Computed values

When I11K2Mo2Tl3 [C2/m] is calculated with r2SCAN+U, the calculated band gap is 1.3 eV.